Within HSE06-D3(BJ)//r2SCAN+rVV10, the reaction Al(OiPr)2* + F* → AlF(OiPr)2(g) at the added Al atom (originally bonded to 5 F) on α-AlF3(01-12) with one added AlF3 unit (1.92 nm² cell) (remark: not checked against measurements) is found to have an energy required for desorption of the etch product of 4.35 eV.
Within DFT-r2SCAN, an O atom (bonded to 3 Ga and 1 Zn; 3.07 Å from the defect) at an O vacancy holding one H (charge -1; as H on metal; the missing O was bonded to 2 Ga; nearest metals Ga at 1.9 Å, Ga at 2.3 Å, Zn at 2.6 Å, Ga at 2.9 Å and Zn at 3.0 Å) in In-Ga-Zn oxide (amorphous, 1:4:1 metal atomic ratio) (remark: such values missed their lab check; a learned potential made the glass; metals trap two of the electrons, and in HSE06 such forms are almost never as stable as charge +1) is found to have a ¹⁷O NMR quadrupolar coupling parameter C_Q of -1.43 MHz and an EFG asymmetry parameter η of 0.70.
interstitially dissolved nitrogen just under the stepped (211) face of iridium (N adlayer at 5.5 at./nm² (4 at./cell), most weakly held atom buried at its energetically preferred site no more than 2.15 Å down, rest of the layer still on the surface) was studied in r2SCAN+rVV10 on rescaled rev-vdW-DF2 geometries (remark: the same calculation in rev-vdW-DF2 missed its lab check on pure metals; reference state: metastable, as a structure with two adatoms bonded lies lower), where its energy relative to the adsorbed state N* equals 1.73 eV.
Within LAK ΔSCF on r2SCAN geometries, an In atom (with a share of the trapped electrons; neighbours O at 2.08, 2.15, 2.37 and 2.37 Å; nearest metal In at 2.86 Å; 4.79 Å from the defect) at interstitial H (charge -1; as a hydroxyl; nearest metals Ga at 2.5 Å, Ga at 2.5 Å, Ga at 2.5 Å, Ga at 2.6 Å and In at 2.8 Å) in amorphous ternary oxide containing indium and gallium in a mole ratio of 1 to 2 (remark: not checked against measurements; a learned potential made the glass; metals trap two of the electrons, and in HSE06 such forms are almost never as stable as charge +1; includes a lasting rearrangement of the glass; without the cell's charged background, about 0.2 eV higher per unit of positive charge) is found to have an In 3d core-level shift (CLS) from the mean In binding energy in the pristine film of -0.43 eV.
Within HSE06 on r2SCAN geometries, an extra Ge atom in amorphous hydrogenated SiC (SiC:H) containing 42% H (net charge 0, mean of the cells) (remark: not checked against measurements; the glass is a bond-switching model; an electronic state is unsure) is found to have a diffusion barrier for 10 Å of travel starting at the global-minimum site of 3.44 eV.
Be-substituted AlP (F-43m, 1.56% Be occupancy on the Al site, 3.8×10²⁰ cm⁻³) (neutral dopants on a regular lattice, r2SCAN cell of the dopant-free crystal, SOC off) was studied in DFT-r2SCAN (remark: not checked against measurements), where its band velocity at E_F normalised to the undoped value after correction for band folding by the dopant array equals 0.97, its spectral weight of the unfolded band at the Fermi surface equals 93 %, its fraction of the band's weight on beryllium at the Fermi surface equals 0.9 % and its fraction of the band on the replaced host atom prior to doping, at the Fermi surface equals 0.3 %.
Within optB88-vdW on rev-vdW-DF2 geometries, an ordered monolayer of the phosphonic acid C6H7O3P (R-PO(OH)2 → RPO3H* + ½ H2, R = phenyl) on pristine (111) facet of Al (2-molecule cell, 4.84 molecules/nm²) (remark: not checked against measurements; noisy by about 0.05 eV) is found to have a work function of the bare surface of 4.23 eV.
W on Ga's site in beta-Ga2O3 (space group C2/m) (charge 0, spin 3/2, on the Ga site with 6 O at a mean 2.00 Å, about Cs symmetry, nucleus: W with 6 O at 2.07 to 2.14 Å, part of the defect and with the most spin) was studied in r2SCAN on HSE06 geometries (remark: transition-metal guests' couplings missed their lab check; the orbital term is left out, and may be large; the isotropic part lacks core polarization; in a test radical the isotropic part was over 25% off the all-electron value), where its axial part b of the tungsten-183 hyperfine interaction (A∥ = a_iso + 2b) equals 0.92 MHz.